DFT results

crystal  symmetry  system  theory  remark  result  measured
InSe (11-20)  R-3  -  r2SCAN+rVV10  -  E_vac − E_VBM 4.90 eV  -
GaRu3FeMoTiGe  P4/nmm  -  r2SCAN meta-GGA  -  elastic shear modulus 112 GPa; Young's modulus 290 GPa  -
Al3VZr2  R-3m  -  r2SCAN meta-GGA  -  elastic shear modulus 94 GPa; Young's modulus 224 GPa  -
TeO2  P212121  -  diffusion Monte Carlo on cohesion (with LDA's fixed nodes)  -  DMC atomization energy per atom 3.48 eV per atom  TeO2 (P41212): cohesive energy 3.57 eV per atom (heats of formation)
V2GaO4  C2/c  -  r2SCAN+U  -  bulk elastic modulus 192 GPa  -
GeSbBr8  P-1  -  r2SCAN+rVV10  -  volume 33.2 A^3/atom  -
Sc3BSe6  P-1  -  r2SCAN+rVV10  -  ρ 4.52 g/cm³; signed distance to the hull of all other phases (positive above) 78 meV per atom; crystal binding energy relative to isolated atoms 4.97 eV per atom  -
Si13CO28  I-4  -  PBE0  -  volume 14.2 A^3/atom  -
Pt3Ir3Zr2  Pmmm  -  DFT (PBEsol)  -  elastic shear modulus 154 GPa; Young's modulus 389 GPa  -
NbP2Se7  C2/m  no spin  r2SCAN+rVV10  -  ρ 4.26 g/cm³; crystal binding energy relative to isolated atoms 3.58 eV per atom  -
CrPdSe3  P-31m  -  r2SCAN+rVV10  the magnetic order is undecided  net magnetic moment μ 0.10 μB/atom  -
TcO3  Pm-3m  -  PBEsol+DMFT at 600 K  -  magnetic-ion character at the poorer band edge in DMFT, set to 0 if gapless or if a wide band determines the gap 0.00 %  -